Q: What does HSE06 give for Au2SnBi (space group P-6m2, hexagonal) (P-6m2 order with 50% unlike pairs) (remark: doubtful: it includes the strain energy of another functional's geometry)?
A: The ΔE vs. P3m1 order is 1.146 meV atom⁻¹.